Within r2SCAN+rVV10, CH4 on bare tetragonal rutile SnO2(110) (coverage 0.78 per nm², intact) is found to have an E_def(surface) of 0.03 eV, an energy cost of distorting the adsorbate from its free geometry to its adsorbed geometry of 0.05 eV, an interaction energy between the deformed adsorbate and the deformed surface of -0.49 eV, a nonlocal correlation contribution to the adsorption energy (dispersion) of -0.16 eV, a change in vibrational zero-point energy (ZPE) due to adsorption of 0.04 eV and a largest harmonic wavenumber of the adsorbed species of 3156 1/cm.
Within HSE06 hybrid DFT, wurtzite Zn0.67Mg0.33O:In with 8.33% cation-site substitution and 4.17% of cation sites vacant for charge compensation (stress-free, one quasi-random Zn26Mg16In4O48 cell, single domain) (remark: not checked against measurements) is found to have an elastic stiffness constant C11 of 193 GPa, an elastic stiffness constant C12 of 112 GPa, an elastic stiffness constant C13 of 90 GPa, an elastic stiffness constant C33 of 108 GPa and an elastic stiffness constant C44 of 48 GPa.
Within RPBE on rescaled rev-vdW-DF2 geometries, Cl in place of one Si atom 2.3 Å below the Mo/Si-terminated tetragonal MoSi2(110) surface (remark: the same calculation in rev-vdW-DF2 missed its lab check on pure metals) is found to have a substitution energy ΔE_sub (Cl source: HCl gas minus 0.5 H2, Si sink: solid Si) of 4.26 eV and a solute segregation energy (zero at the corresponding site 4.5 Å deep, negative where this site is more stable) of -0.27 eV.
the O-site N dopant in amorphous InGaZnO (In/Ga/Zn = 1/1/2) (at an O site originally bonded to Ga at 1.90 Å, Zn at 2.08 Å, In at 2.09 Å, Zn at 2.25 Å, Fermi level at the conduction band minimum, against ½N2 and ½O2) was studied in DD-PBE0 (remark: a learned potential made the glass; not checked against measurements, and a related check on crystals missed; one site in one model), where its ΔEf (charge +1) equals 6.57 eV and its ΔEf (charge -1) equals 2.71 eV.